TiO2 (titanium dioxide) [P3221, #154], +1.5% biaxial strain in the (0001) plane / AM05 / mean electron mass 1.14 m_e; vs measured: unstrained TiO2 (anatase, I41/amd): electron mass 1 m_e (single crystal)
GeSi2N4 [Cc, #9], -0.5% uniaxial strain along [010] / DFT-LDA / mean electron mass 0.63 m_e
Mo4SeTe7 [P3m1, #156], -1% uniaxial strain along [1-100] / DFT (PBEsol) (remark: doubtful) / mean electron mass 0.56 m_e
Ga3AlAs4 [Pmm2, #25], -1% biaxial strain in the (100) plane / DFT (PBE) / mean electron mass 0.04 m_e
CaCdAsBr [Pmm2, #25] / DFT-LDA / mean electron mass 0.24 m_e
In2GaAl2N5 [Cm] / mBJ / mean electron mass 0.23 m_e
Li2BiNbO6 [R3, #146] / DFT (PBEsol) / mean electron mass 0.80 m_e
Ga2AlN3 [Immm], +1% uniaxial strain along [001], other dimensions held / r2SCAN meta-GGA / mean electron mass 0.30 m_e
GeO (germanium monoxide) [Cmce, #64] / rev-vdW-DF2 / mean electron mass 0.39 m_e
SnSi4C5 [P3m1, #156] / r2SCAN meta-GGA / mean electron mass 0.36 m_e
GaAlP2 [Pmc21], +3.38% shear strain between [010] and [001] / PBE+SOC / mean electron mass 0.32 m_e
CdSn2ZnO4 [Imm2, #44], at 6 GPa / r2SCAN+D3(BJ) / mean electron mass 0.67 m_e